Computed values

tin iridium oxide SnIrO4 (space group No. 14), neutral O vacancy, oxygen-rich environment / DFT-r2SCAN / defect formation enthalpy ΔH_f 4.06 eV
intermetallic Ba8Au5 (space group No. 12) / DFT-r2SCAN / mean E_vac for a set of vacancies 0.91 eV
Ge8VAs7Te20 (space group No. 8) / r²SCAN+rVV10 / V/N 27.3 Å^3/atom
Ti3PdAl4 (space group P4/mmm) / DFT-r2SCAN / E_form of the lowest-energy stoichiometric antisite pair 1.07 eV
iridium nickel silicide Ir2NiSi (space group No. 140), (1 1 2) face / DFT-r2SCAN / E_surf 2.74 J/m^2
zinc-blende cobalt monoxide, neutral O vacancy / r²SCAN with the RPA's correction / O vacancy formation energy with RPA correction 3.81 eV
vanadium chromium silicide VCr2Si6 (space group No. 21), (1 3 1) face / DFT-r2SCAN / E_surf 1.97 J/m^2
hafnium indium aluminum carbide Hf2In2AlC4 (space group No. 194) / DFT-r2SCAN / ρ_calc 8.77 g/cm3 / cohesive energy E_c 5.79 eV/atom / density of states at the Fermi energy 0.208 per eV per atom